{"compound": "polar o-Hf0.5Zr0.5O2 co-doped on the cation sublattice with In (6.25%) and Ta (6.25%)", "system": "zero stress, single Hf14Zr14In2Ta2O64 SQS, single domain, axis 1 ∥ long axis, axis 3 ∥ P (fluorite reference)", "method": "r2SCAN+rVV10", "remark": "not checked against measurements", "elastic modulus C44 [GPa]": 91, "elastic modulus C55 [GPa]": 90, "elastic modulus C66 [GPa]": 130}